compound & symmetry & method & V/N [Å3/atom] \\
\hline
Sc3CS2 & C2/m, No. 12 & DFT-r2SCAN & 16.1 \\
LiPd2Be13B2 & Amm2, No. 38 & DFT-r2SCAN & 8.6 \\
Zn3Si2As6H4 & Fdd2, No. 43 & r2SCANh & 18.4 \\
LiCa3Mg5P5S & P3m1, No. 156 & DFT-HSE06 & 21.1 \\
Ba4PtBi2 & I-42d, No. 122 & r2SCAN+rVV10 & 39.0 \\
Hf2RhIr & Cmcm, No. 63 & DFT-r2SCAN & 17.7 \\
W2Re4Ir & Cmcm, No. 63 & DFT-r2SCAN & 15.0 \\
Ba2MnTe6 & Amm2, No. 38 & r2SCAN+rVV10 & 34.4 \\